double perovskite NaLa2TaO6, under biaxial strain of +1.6% in the (100) plane by PBEsol -> strain energy 3.999 meV/atom, mean biaxial stress (tension positive) 3.104 GPa
monoclinic Ti2P2O9 (P2_1/c, #14), uniaxially strained by +1.6% along [010] by r²SCAN -> strain energy 0.861 meV/atom, σ_uniaxial (tensile > 0) 1.018 GPa
monoclinic C14H18Ag2Cl4N2 (C2/m, #12), under biaxial strain of -1.5% in the (001) plane by rVV10 -> strain energy 0.500 meV/atom, mean biaxial stress (tension positive) -0.497 GPa
monoclinic Ca2V3O8 (C2/m, #12), under biaxial strain of +0.75% in the (001) plane by SevenNet-l3i5 (machine-learned potential) -> strain energy 0.649 meV/atom, mean biaxial stress (tension positive) 1.104 GPa
ScZn3AlO6 (R3m), -2.25% biaxial strain in the (11-20) plane by PBEsol -> strain energy 9.699 meV/atom, mean biaxial stress (tension positive) -5.689 GPa
rhombohedral Sn5STe4 (R-3m, #166), under biaxial strain of +1% in the (10-10) plane by PBEsol -> strain energy 1.337 meV/atom, mean biaxial stress (tension positive) 0.729 GPa
tetragonal Mg2SnSiN4 (I-42m, #121), uniaxially strained by +0.5% along [001] by LAK -> strain energy 0.113 meV/atom, σ_uniaxial (tensile > 0) 0.839 GPa
AgSnSb (P3m1), +0.5% biaxial strain in the (0001) plane by PET-OMAD-S (machine-learned potential) -> strain energy 0.050 meV/atom, mean biaxial stress (tension positive) 0.066 GPa